Computed values

| formula | system | functional | remark | result |
|---|---|---|---|---|
| otherwise hydrogen-terminated Si(110) surface | reaction SiCl3* + H* → SiCl2* + HCl(g) (elimination from an adsorbed fragment; the group's Cl leaves with the other site's H, and its Si atom bonds to that site) at two bonded surface atoms (Ge-SiCl3 and Ge-H), simulation cell of area 1.25 nm² | HSE06-D3(BJ)//r2SCAN+rVV10 with a ωB97M-V cluster correction | not checked against measurements; the saddle may be that of another motion | reaction barrier 2.83 eV; back-reaction barrier from the surface-bound products 0.47 eV |
| gas-phase dissociation GeMeEt → GeEt + CH3 | - | r2SCAN-D4//ωB97X-D3(BJ) | not checked against measurements | D_0 2.53 eV |